First-principles data

Q: What does r²SCAN+rVV10 give for KSbSeS (P-1) (300 K)?
A: The lattice thermal conductivity κ$_L$ of an individual 100 nm crystallite along the a axis is 1.1 W/mK, the lattice thermal conductivity along the b axis within a single 100 nm grain is 1.1 W/mK and the c-axis κ$_{ph}$ within one 100 nm crystallite is 1.4 W/mK.

Q: What does r²SCAN+rVV10 give for Li$_2$BaSiSe$_4$ (I-42m) (600 K)?
A: The lattice thermal conductivity κ$_L$ of an individual 100 nm crystallite along the a axis is 1.3 W/mK, the lattice thermal conductivity along the b axis within a single 100 nm grain is 1.3 W/mK and the c-axis κ$_{ph}$ within one 100 nm crystallite is 1.1 W/mK.

Task: estimate the r²SCAN+rVV10 result for Ba$_2$BiFeS$_5$ (Pnma) (300 K).
Answer: lattice thermal conductivity κ$_L$ of an individual 100 nm crystallite along the a axis 0.97 W/mK, lattice thermal conductivity along the b axis within a single 100 nm grain 1.2 W/mK and c-axis κ$_{ph}$ within one 100 nm crystallite 0.87 W/mK

Q: What does r²SCAN+U give for Bi$_2$NiMnO$_6$ (C2/c) (600 K)?
A: The lattice thermal conductivity κ$_L$ of an individual 100 nm crystallite along the a axis is 1.4 W/mK, the lattice thermal conductivity along the b axis within a single 100 nm grain is 1.4 W/mK and the c-axis κ$_{ph}$ within one 100 nm crystallite is 1.4 W/mK.

Q: What does r2SCAN give for olivine-type MgAl$_2$S$_4$ (300 K)?
A: The lattice thermal conductivity κ$_L$ of an individual 100 nm crystallite along the a axis is 2.5 W/mK, the lattice thermal conductivity along the b axis within a single 100 nm grain is 4.1 W/mK and the c-axis κ$_{ph}$ within one 100 nm crystallite is 4.9 W/mK.

Q: What does r²SCAN+U give for LaTi(PO$_4$)$_2$ (C2) (300 K)?
A: The lattice thermal conductivity κ$_L$ of an individual 100 nm crystallite along the a axis is 2.0 W/mK, the lattice thermal conductivity along the b axis within a single 100 nm grain is 2.9 W/mK and the c-axis κ$_{ph}$ within one 100 nm crystallite is 2.0 W/mK.

Q: What does r²SCAN+U give for MnZr(AsO$_4$)$_2$ (I-4m2) (600 K)?
A: The lattice thermal conductivity κ$_L$ of an individual 100 nm crystallite along the a axis is 2.8 W/mK, the lattice thermal conductivity along the b axis within a single 100 nm grain is 2.8 W/mK and the c-axis κ$_{ph}$ within one 100 nm crystallite is 3.5 W/mK.

Q: What does r²SCAN+rVV10 give for ThP$_2$S$_6$ (P4$_2$/m) (300 K)?
A: The lattice thermal conductivity κ$_L$ of an individual 100 nm crystallite along the a axis is 1.1 W/mK, the lattice thermal conductivity along the b axis within a single 100 nm grain is 1.1 W/mK and the c-axis κ$_{ph}$ within one 100 nm crystallite is 1.5 W/mK.

Task: estimate the r2SCAN result for CaAl2Si2O8 (P-3c1) (at 600 K).
Answer: lattice thermal conductivity κ$_L$ of an individual 100 nm crystallite along the a axis 4.7 W/mK, lattice thermal conductivity along the b axis within a single 100 nm grain 4.7 W/mK and c-axis κ$_{ph}$ within one 100 nm crystallite 2.8 W/mK

Q: What does r2SCAN give for Y$_2$O$_2$(CN$_2$) (P6$_3$/mmc) (300 K)?
A: The lattice thermal conductivity κ$_L$ of an individual 100 nm crystallite along the a axis is 8.3 W/mK, the lattice thermal conductivity along the b axis within a single 100 nm grain is 8.3 W/mK and the c-axis κ$_{ph}$ within one 100 nm crystallite is 3.9 W/mK.

Task: estimate the r2SCAN result for VCoAs (Pnma) (300 K).
Answer: lattice thermal conductivity κ$_L$ of an individual 100 nm crystallite along the a axis 9.4 W/mK, lattice thermal conductivity along the b axis within a single 100 nm grain 10 W/mK and c-axis κ$_{ph}$ within one 100 nm crystallite 10 W/mK

Q: What does r2SCAN give for Zr$_2$RuPdSb$_2$ (I-42d) (300 K)?
A: The lattice thermal conductivity κ$_L$ of an individual 100 nm crystallite along the a axis is 8.0 W/mK, the lattice thermal conductivity along the b axis within a single 100 nm grain is 8.0 W/mK and the c-axis κ$_{ph}$ within one 100 nm crystallite is 7.5 W/mK.

Q: What does r²SCAN+rVV10 give for Ba$_3$CeZrS$_6$ (R-3c) (600 K)?
A: The lattice thermal conductivity κ$_L$ of an individual 100 nm crystallite along the a axis is 0.72 W/mK, the lattice thermal conductivity along the b axis within a single 100 nm grain is 0.72 W/mK and the c-axis κ$_{ph}$ within one 100 nm crystallite is 1.1 W/mK.

Q: What does r²SCAN+rVV10 give for CaHBr (P4/nmm) (at 300 K)?
A: The lattice thermal conductivity κ$_L$ of an individual 100 nm crystallite along the a axis is 4.0 W/mK, the lattice thermal conductivity along the b axis within a single 100 nm grain is 4.0 W/mK and the c-axis κ$_{ph}$ within one 100 nm crystallite is 1.5 W/mK.

Q: What does r2SCAN give for La$_4$YN$_5$ (I4) (300 K)?
A: The lattice thermal conductivity κ$_L$ of an individual 100 nm crystallite along the a axis is 3.3 W/mK, the lattice thermal conductivity along the b axis within a single 100 nm grain is 3.3 W/mK and the c-axis κ$_{ph}$ within one 100 nm crystallite is 3.1 W/mK.

Q: What does r2SCAN give for orthorhombic perovskite ZnGeO$_3$ (600 K)?
A: The lattice thermal conductivity κ$_L$ of an individual 100 nm crystallite along the a axis is 3.3 W/mK, the lattice thermal conductivity along the b axis within a single 100 nm grain is 3.1 W/mK and the c-axis κ$_{ph}$ within one 100 nm crystallite is 3.0 W/mK.